First-principles data

According to DFT (r2SCAN), Pb substituting for Al (site 3 of 4) in GaAl2N2P in P3m1 (1 in 16) has a density of states within about 0.4 eV of the Fermi level of 0.083 states/eV per atom.
At the DFT (r2SCAN) level, chromium replacing iron (Cr_Fe) (site 4 of 5) in MnFe5CoNi5 in P4mm (10% Cr) (remark: doubtful: the cell isn't fully relaxed) shows a density of states within about 0.4 eV of the Fermi level of 0.741 states/eV per atom, a spin polarisation near the Fermi level of -39.96 %, a net spin moment of the cell of 43.83 μB and a largest spin moment on one atom of 3.620 μB.
According to DFT (r2SCAN), a neutral vacant oxygen site (Va_O) (site 5 of 6) in Ti3VO6 in Pm (30-atom cell) has a density of states within about 0.4 eV of the Fermi level of 0.330 states/eV per atom, a spin polarisation near the Fermi level of -19.62 %, a net spin moment of the cell of 1.293 μB and a largest spin moment on one atom of 1.523 μB.
At the AM05 level, InCu3Ni2Sn2 in C2/m (remark: doubtful: the cells may differ in a second way, such as a distortion that only some of them made, so their differences needn't come from the stated change) shows a density of states within about 0.4 eV of the Fermi level of 0.344 states/eV per atom.
At the DFT (r2SCAN) level, a neutral Si-on-Ti antisite in HfTiSi4 in Pmma (48-atom cell) shows a density of states within about 0.4 eV of the Fermi level of 0.247 states/eV per atom.
At the rev-vdW-DF2 level, a neutral vacant strontium site (Vac_Sr) in SrZn2Al6 in P4/mmm (36-atom cell) shows a density of states within about 0.4 eV of the Fermi level of 0.412 states/eV per atom.
According to DFT (r2SCAN), a neutral Sn vacancy in LaPtSn in P31m (27-atom cell) has a density of states within about 0.4 eV of the Fermi level of 0.433 states/eV per atom.
At the HISS level, a neutral vacant oxygen site (Vac_O) in ScCu6O8 in Fm-3m (30-atom cell) shows a density of states within about 0.4 eV of the Fermi level of 0.296 states/eV per atom.
According to HSE12s, a neutral vacant hafnium site (Vac_Hf) (15-fold site) in Hf5AlSn2 in C2/c (32-atom cell) has a density of states within about 0.4 eV of the Fermi level of 0.647 states/eV per atom.
According to DFT-LDA, Sc4Rh2NiGa in R-3m has a density of states within about 0.4 eV of the Fermi level of 0.618 states/eV per atom.
According to optB88-vdW, scandium replacing calcium (Sc_Ca) in CaPt3Al2 in P6/mmm (16.7% Sc) has a density of states within about 0.4 eV of the Fermi level of 0.318 states/eV per atom.
According to DFT (PBEsol), Hg substituting for Ga in Cr3GaN in R-3m (1 in 7) has a density of states within about 0.4 eV of the Fermi level of 1.061 states/eV per atom.
According to r2SCAN+rVV10, Co4PtNi4 in I4/mmm has a density of states within about 0.4 eV of the Fermi level of 0.866 states/eV per atom, a spin polarisation near the Fermi level of -67.25 % and a largest spin moment on one atom of 2.025 μB.
At the DFT (r2SCAN) level, Cd substituting for Ga in La2Ni2Ga in C2/c (1 in 6) shows a density of states within about 0.4 eV of the Fermi level of 0.712 states/eV per atom.
According to DFT (r2SCAN), LaAu2Ge2 in P4/nmm has a density of states within about 0.4 eV of the Fermi level of 0.332 states/eV per atom.
At the DFT (r2SCAN) level, LaYSc2Pt4 in P4/mmm shows a density of states within about 0.4 eV of the Fermi level of 0.606 states/eV per atom.
At the DFT (r2SCAN) level, iron replacing cobalt (Fe_Co) in TiCoPdGa in F-43m (1 in 8) shows a density of states within about 0.4 eV of the Fermi level of 0.385 states/eV per atom, a spin polarisation near the Fermi level of 36.80 %, a net spin moment of the cell of 14.16 μB and a largest spin moment on one atom of 1.893 μB.
At the MS-PBEl level, neutral sulfur on the palladium site (S_Pd) in Pd3Ag2S in P4132 (24-atom cell) shows a density of states within about 0.4 eV of the Fermi level of 0.318 states/eV per atom.
According to optB88-vdW, HfMoN in P3m1 has a density of states within about 0.4 eV of the Fermi level of 0.363 states/eV per atom.
According to DFT (PBEsol), scandium replacing arsenic (Sc_As) in silver arsenate in P-43n (1 in 4) has a density of states within about 0.4 eV of the Fermi level of 0.407 states/eV per atom.
According to DFT (r2SCAN), a neutral vacant cobalt site (Vac_Co) in Ta2Ru5Co in P4/mmm (32-atom cell) has a density of states within about 0.4 eV of the Fermi level of 1.085 states/eV per atom.
At the DFT (r2SCAN) level, Ge substituting for Al in C15 ScAl2 in Fd-3m (1 in 16) shows a density of states within about 0.4 eV of the Fermi level of 0.462 states/eV per atom.
At the DFT-LDA level, Sc15BiTe4Se4 in P1 shows a density of states within about 0.4 eV of the Fermi level of 0.969 states/eV per atom.
At the OFR2 level, Au substituting for Ni in TiNiAg in I4mm (1 in 9) shows a density of states within about 0.4 eV of the Fermi level of 0.499 states/eV per atom.